Simulation summary

formula; space group; case; theory; remark; net spin on the atom (in its Voronoi cell) [electrons]
diamond cubic Si; Fd-3m; As on Si's site next to interstitial F, charge +1, spin 1/2, about Cs symmetry, nucleus: Si with 4 Si at 2.34 to 2.35 Å, 5.59 Å from the atom with the most spin; PBEsol on HSE06 geometries; "this charge is never the stable one; probably depends on the cell's size"; 0.012